We ran HSE06 hybrid DFT on Pt3GdBa4O12 [C2/m, No. 12] and found that its theoretical Eg is 0.00 eV.